| formula | symmetry | theory | formation energy from the elements [eV per atom] |
|---|---|---|---|
| LaRh5Si2 | I4/mmm | DFT (r2SCAN) | -0.7 |